r²SCAN predicts that MgY2Al (space group Fm-3m) has a V/N of 25.0 Å3/atom.
GFN1-xTB (tight binding) predicts that GeSi3 (space group R-3) (+1% biaxial strain in the (0001) plane) has a V/N of 21.1 Å3/atom.
PBEsol predicts that K3BrCl2F6 (space group C2/m) has a V/N of 22.6 Å3/atom.
PBEsol predicts that CGe6Si (space group P3m1) has a V/N of 19.6 Å3/atom.
PBEsol predicts that WMoIrRu (space group Pmmm) has a V/N of 14.5 Å3/atom.
PBEsol gives BeZnTe2 (space group Cm) a V/N of 24.8 Å3/atom.
r2SCAN+D3(BJ) gives BaB2GeO6 (space group R-3) (+0.75% uniaxial strain along [0001]) a V/N of 11.7 Å3/atom.
HSE06+D3(BJ) predicts that HfPt2Se3Te3 (space group P3m1) has a V/N of 22.5 Å3/atom.
rev-vdW-DF2 gives Sr2SCl2 (space group P-3m1) a V/N of 28.5 Å3/atom.
r2SCAN-L gives Cs3KSe2 (space group P-4m2) a V/N of 46.8 Å3/atom.
HSE06 gives CdZnGe2Bi4 (space group I-4) (-4.5% biaxial strain in the (001) plane) a V/N of 31.9 Å3/atom.
r²SCAN gives Ba2ScO3 (space group Immm) (+1.5% uniaxial strain along [001]) a V/N of 18.6 Å3/atom.
rev-vdW-DF2 gives HfNi6Ge (space group P-6m2) a V/N of 12.0 Å3/atom.
LDA predicts that CsNaCdSe2 (space group I-4m2) has a V/N of 28.0 Å3/atom.
r²SCAN predicts that MgAgGaSe3 (space group Cm) has a V/N of 25.4 Å3/atom.
PET-OMat-S (machine-learned potential) predicts that InBSb2 (space group P-4m2) has a V/N of 26.4 Å3/atom.
LDA predicts that BSeF (space group Amm2) has a V/N of 18.2 Å3/atom.
PET-OMat-S (machine-learned potential) gives Ca3STe2 (space group P-3m1) a V/N of 29.4 Å3/atom.
r²SCAN predicts that TaNbRu3 (space group Cmcm) has a V/N of 15.6 Å3/atom.
r2SCAN-L predicts that CsRbSn2O3 (space group R-3m) (at 4.5 GPa) has a V/N of 21.9 Å3/atom.
PBEsol gives Mg2Y6Ga3Si (space group I4mm) (-2.4% biaxial strain in the (001) plane) a V/N of 22.9 Å3/atom.
mBEEF gives CsKH2 (space group R3m) a V/N of 29.0 Å3/atom.
HSE06 predicts that ZrNbAs (space group I4/mmm) has a V/N of 18.2 Å3/atom.
optB88-vdW predicts that ZrGaTl2 (space group I4/mmm) has a V/N of 22.9 Å3/atom.